HISS predicts that Pd in Fm-3m has a DOS within ~0.4 eV of EF of 1.314 states/eV per atom.
PBEsol gives the (100) facet of PdTa₈ in I4/mmm (14.4 Å film) a DOS within ~0.2 eV of EF of 0.975 states/eV per atom.
LDA gives a neutral gallium self-interstitial in Ga₅P₄Sb in Cm (30-atom cell) a calculated widest gap in the density of states around EF of 0.787 eV and a calculated E_gap (HOMO-LUMO) of 0.000 eV.
PBEsol predicts that selenium substituting for nitrogen in MgCN₂ in R-3m (1 in 32) has a net spin magnetisation per cell of 1 Bohr magnetons and a maximum site-projected spin moment of 0.152 Bohr magnetons.
PBEsol gives the (010) facet of Nb₂BaO₆ in C2/m (7.8 Å film) an electron affinity χ of 2.62 eV.
BEEF-vdW gives a neutral F interstitial in Cs2CoS2F in P-3m1 (24-atom cell) a net spin magnetisation per cell of 1.001 Bohr magnetons and a maximum site-projected spin moment of 0.119 Bohr magnetons.
HSE06 predicts that F substituting for B in AlB2-type ScB2 in P6/mmm (1 in 16) has an energy of substitution of 0.30 eV.
HSE06 predicts that the (110) facet of Pt₃TaMg₂ in P4/mmm (8.1 Å film) has a DOS within ~0.2 eV of EF of 0.461 states/eV per atom.
r2SCAN predicts that NiRuSi in Pnma has a lattice parameter along the a axis of 5.504 Å, a lattice constant b of 3.708 Å, a lattice constant c of 6.960 Å, a ρ_calc of 8.785 g/cm³, a mean NN distance of 2.322 Å and a separation of the closest pair of atoms of 2.263 Å.
HSE12s predicts that a neutral Y-on-Zn antisite in Y3ZnGa2 in P-3m1 (36-atom cell) has a DOS within ~0.4 eV of EF of 0.580 states/eV per atom.
MACE-MPA-0 (machine-learned potential) predicts that the neutral zirconium vacancy in ZrTaS₄ in P2/m (24-atom cell, from the pure elements) (remark: doubtful: it includes the strain energy of another functional's geometry) has a formation energy of 5.47 eV.
r2SCAN gives silicon substituting for indium in InZnAg₅ in P4/mmm (1 in 4) a lattice parameter along the a axis of 4.315 Å, a lattice constant c of 6.834 Å, an average distance from the dopant site to its 12 nearest neighbors of 2.887 Å and a relative change in volume per atom of -1.331 %.
SG4 gives the (110) facet of Zn₂OSe in I-42d (7.2 Å film) a calculated band-gap energy of 1.32 eV.
PBEsol gives a (001) film of MgAs2 (about 8 Å thick) a lattice parameter along the a axis of 7.989 Å, a lattice constant b of 9.770 Å, a mean NN distance of 2.460 Å and a geometric thickness (center to center of the outermost atoms) of 6.812 Å.
PBEsol gives the (100) facet of AlMo₆Ti₂ in C2/m (12.1 Å film) a DOS within ~0.2 eV of EF of 1.039 states/eV per atom.
PET-MAD-S 1.6 (machine-learned potential) predicts that the (010) facet of VTi₂Si₂Ge in Cmmm (12.8 Å film) has an E_surf of 1.10 J m-2.